{"compound": "CaZn2PI3", "space_group": "Pm", "method": "PET-OMAD-S+D3(BJ) (machine-learned potential)", "K0 [GPa]": 24}